Crystal; Symmetry; Method; Remark; Magnetic moment per atom [μ_B/atom]
Sr₁₆MnV₇O₃₂; Pmmm, #47; r2SCAN+U; the magnetic order is undecided; 0.0